DFT results

When the reaction [C4H12NSi]* + RuCpEt(CO)2 → [C4H12NSi]Ru(C5H5)Et(CO)* + CO (RuCpEt(CO)2 = dicarbonyl(cyclopentadienyl)(ethyl)ruthenium) at a full inhibitor layer of bis(dimethylamino)dimethylsilane (bound by SiMe2(NMe2)2 + H* → SiC4H12N* + C2H7N; 2.1 per nm²) on a-SiO2 slab with 4.1 surface OH per nm² (10 Pa gas pressure, 1.45 nm² cell) is calculated with transition-state theory on r2SCAN+rVV10 (remark: not checked against measurements; from a constrained structure, not a true saddle; one patch of a glass that a learned potential made; the slab has a lower form; with estimated vibrations), the log10 of the pre-exponential factor for the reaction from the adsorbed state in s⁻¹ at 250 °C is 12.8 and the log k (base 10, k in s⁻¹) for the surface reaction from the adsorbed state at 250 °C is -11.4.

When the reaction [C6H13S]* + MoCl5 → Cl* + [C6H13S]MoCl4 at a full inhibitor layer of hexanethiol (bound by HexSH → C6H13S* + ½ H2; 5.6 per nm²), less one molecule per cell, on bare TiN(100) surface (10 Pa gas pressure, 1.78 nm² cell) is calculated with transition-state theory on r2SCAN+rVV10 (remark: not checked against measurements; from a constrained structure, not a true saddle; the adsorbed precursor is ionized, so this holds only at about one per cell; the products lie above the transition state; with estimated vibrations), the log10 of the pre-exponential factor for the reaction from the adsorbed state in s⁻¹ at 400 °C is 10.8.

We ran transition-state theory on r2SCAN+rVV10 on the reaction Hf(NMe2)4 → Hf(NMe2)3* + NMe2* (Hf(NMe2)4 = tetrakis(dimethylamido)hafnium) at a full inhibitor layer of butyltrihydroxysilane (bound by Si(nBu)(OH)3 → SiC4H11O3* + ½ H2; 5.4 per nm²) on bare Cu(111) (1.48 nm² cell, gas at 10 Pa) (remark: not checked against measurements; a surface atom is drawn up, over an unknown barrier; from a constrained structure, not a true saddle; its electronic state is in doubt; the reference layer relaxed to a lower form; with estimated vibrations) and found that its log10 of the pre-exponential factor for the reaction from the adsorbed state in s⁻¹ at 250 °C is 9.9 and its log k (base 10, k in s⁻¹) for the surface reaction from the adsorbed state at 250 °C is -28.3.

We ran transition-state theory on r2SCAN+rVV10 on the reaction O-H* + HfCpCl3 → O-Hf(C5H5)Cl2* + HCl (HfCpCl3 = trichloro(cyclopentadienyl)hafnium) at a full inhibitor layer of acetic acid (bound by AcOH + OH* → C2H3O2* + H2O; 6.7 per nm²), less one molecule per cell, on a-HfO2 slab with 6.7 surface OH per nm² (10 Pa gas pressure, 1.19 nm² cell) (remark: not checked against measurements; a surface atom is drawn up, over an unknown barrier; from a constrained structure, not a true saddle; one patch of a glass that a learned potential made; with estimated vibrations) and found that its log10 of the pre-exponential factor for the reaction from the adsorbed state in s⁻¹ at 250 °C is 12.1 and its log k (base 10, k in s⁻¹) for the surface reaction from the adsorbed state at 250 °C is -10.6.

We ran transition-state theory on r2SCAN+rVV10 on the reaction Al(iBu)3 → C12H26Al* + H* (by C-H scission; Al(iBu)3 = triisobutylaluminium) at a full inhibitor layer of aniline (bound by aniline → C6H6N* + ½ H2; 2.7 per nm²) on bare W(110) (1.48 nm² cell, gas at 10 Pa) (remark: not checked against measurements; with estimated vibrations) and found that its log10 of the pre-exponential factor for the reaction from the adsorbed state in s⁻¹ at 250 °C is 13.1 and its log k (base 10, k in s⁻¹) for the surface reaction from the adsorbed state at 250 °C is -3.9.